Computed values

According to r²SCAN, triclinic Fr2KGdF6 (francium potassium gadolinium fluoride) (P-1, #2) has a magnetization M of 0.70 μB per atom.